* V_O defect in amorphous In-Zn oxide, In/Zn = 1/2: HSE06 (relaxed in HSE06) + transition-state theory with r2SCAN prefactors (remark: a learned potential made the glass; not checked against measurements) standard deviation over samples of the activation energy of the defect's diffusivity (charge +2, 100 to 400 °C) 0.12 eV